Neutral Va_C (next to 2 Ta and 4 Ti) in TaTi4C5 (tantalum titanium carbide) (I4/m, tetragonal) (30 atoms/cell) was studied in HSE, where its electronic density of states near the Fermi level (within about 0.4 eV) equals 0.162 states/eV per atom.
Within r2SCAN+rVV10, Mn_V in HfTi3VN5 (hafnium titanium vanadium nitride) (R3m, rhombohedral) (sublattice concentration 1/4) (remark: doubtful: the cells may be in different spin or electronic states, so their differences needn't come from the stated change) is found to have an energy of substitution of 0.75 eV.